DFT results

compound & space group & case & method & remark & result \\
\hline
Ba2AuP & Fm-3m & - & r2SCAN+rVV10 & - & energy of formation -1.06 eV per atom \\
LiSe₂Zr & No. 227 & - & DFT-r2SCAN & - & volume 20.2 Å³ per atom \\
BiFeO₆SrTi & No. 7 & - & DFT-r2SCAN & - & energy of formation -2.44 eV per atom \\
Se₂Ta & No. 166 & - & DFT-r2SCAN & - & width of the hyperbolic range of photon energy 0.63 eV; chroma C* 26; lightness L* 66; redness a* 12; yellowness b* 24; least plasma energy over polarisations 1.99 eV \\
AlCuTe₂Zr₅ & No. 36 & - & r2SCAN+rVV10 & - & shear modulus 45 GPa; Young's modulus 117 GPa \\
KAcS2 & Fd-3m & (100) surface & r2SCAN+rVV10 & - & surface energy 0.50 J/m² \\
(210) BCuS₂ surface & No. 33 & - & DFT-r2SCAN & may be polar & surface energy 0.48 J/m² \\
LaBiAl2Mo2O12 & Pc & - & r2SCAN+U & with spin-orbit coupling & energy above competing phases 51 meV/atom \\
(103) CuHfNb₂ surface & No. 129 & - & DFT-r2SCAN & - & surface energy 2.14 J/m² \\
ordered Ge₀.₂Si₀.₈C & No. 44 & - & DFT-r2SCAN & - & electronic permittivity by r2SCAN 6.74 \\
(102) Cd₂ISb surface & No. 122 & - & r2SCAN+rVV10 & - & surface energy 0.36 J/m² \\
ordered Mg₀.₂₅Zn₀.₇₅O & No. 31 & - & DFT-r2SCAN & - & electrons' distance to the next band at their edge 4.41 eV; holes' least distance to the next band, among the states near their edge 0.00 eV; hole mass in the lightest direction 2.19 mₑ; hole mass in the heaviest direction 3.28 mₑ; distance from the holes' edge to the other spin's 0.00 eV; holes' distance to the next band at their edge 0.01 eV \\